Computed values

SevenNet-0 (machine-learned potential) predicts that the (0001) surface of NbMo2 (P-3m1) (5.6 Å film) has a surface energy γ of 2.98 J m⁻².
r2SCAN predicts that the rock salt sodium chloride(110) surface (film thickness 6.0 Å) (remark: doubtful: it includes the strain energy of another functional's geometry) has a surface energy γ of 0.41 J m⁻². Experiment gives NaCl (Fm-3m) a surface energy of 0.3 J/m² (in air, splitting).
r2SCAN predicts that the InAl5As6(010) surface (Cm) (film thickness 6.1 Å) (remark: doubtful: it includes the strain energy of another functional's geometry) has a surface energy γ of 0.89 J m⁻².
PET-OMAD-S (machine-learned potential) predicts that the SnCuAg2(010) surface (P2_1/m) (film thickness 7.0 Å) has a surface energy γ of 0.85 J m⁻².
LDA gives the (11-20) surface of Hg2ZnS2Se (P3m1) (4.2 Å film) (remark: doubtful: it includes the strain energy of another functional's geometry) a surface energy γ of 0.34 J m⁻².
r2SCAN gives the GaIn2YN4(010) surface (Cm) (film thickness 3.6 Å) a surface energy γ of 1.14 J m⁻².
PBE predicts that the (110) surface of MgZnO2 (P4/mmm) (10.6 Å film) (remark: doubtful: it includes the strain energy of another functional's geometry) has a surface energy γ of 0.64 J m⁻².
PBE gives the PdLi2O2(010) surface (Immm) (film thickness 3.8 Å) a surface energy γ of 0.73 J m⁻².
PBE gives the rhombohedral lithium niobate(11-20) surface (R3c) (film thickness 7.7 Å) (remark: doubtful: it includes the strain energy of another functional's geometry) a surface energy γ of 1.05 J m⁻².
PBEsol gives the delta-titanium nitride(110) surface (film thickness 7.5 Å) (remark: doubtful: it includes the strain energy of another functional's geometry) a surface energy γ of 3.00 J m⁻².
PBE gives a (11-20)-oriented surface of CuInS2 (copper indium sulfide) (P3m1) (film thickness 3.9 Å) a surface energy γ of 0.24 J m⁻².
SevenNet-0 (machine-learned potential) predicts that the AlGa2As2Sb(010) surface (Imm2) (film thickness 10.3 Å) has a surface energy γ of 0.48 J m⁻².
PBE+D3 predicts that the GeSi3C3Sn(11-20) surface (P3m1) (film thickness 5.0 Å) (remark: doubtful: it includes the strain energy of another functional's geometry) has a surface energy γ of 1.21 J m⁻².
vdW-DF2 predicts that the SnMgSSe(11-20) surface (R3m) (film thickness 3.9 Å) (remark: doubtful: it includes the strain energy of another functional's geometry) has a surface energy γ of 0.15 J m⁻².
PET-OMat-S (machine-learned potential) gives the AlPtCo2(100) surface (I4/mmm) (film thickness 3.6 Å) a surface energy γ of 2.00 J m⁻².
PBE predicts that the InSc2Y2N5(110) surface (I4/mmm) (film thickness 7.1 Å) has a surface energy γ of 0.89 J m⁻².